According to LDA on rescaled PBEsol geometries, a (335)-oriented surface of nickel disilicide (NiSi2) (fluorite structure, unreconstructed, terrace ending in a whole Si-Ni-Si layer, vicinal to (111), third lowest-energy edge termination in PBEsol at midway chemical potentials, whose least coordinated atom is Ni with 4 neighbours, with 1 fewer Si atom per period than the crystal and its terraces would have) (remark: not checked against measurements) has a work function Φ of 4.69 eV.
At the a collision-limit estimate on ωB97M(2)//PBE0-D3(BJ) level, the gas-phase reaction B(NiPr2)3 → B(NiPr2)2 + NiPr2 (remark: not checked against measurements) shows a log10 of an upper bound on the high-pressure rate constant in s⁻¹ at 200 °C of -21.0, a log10 of an upper bound on the high-pressure rate constant in s⁻¹ at 300 °C of -13.4 and a log10 of an upper bound on the high-pressure rate constant in s⁻¹ at 400 °C of -8.0.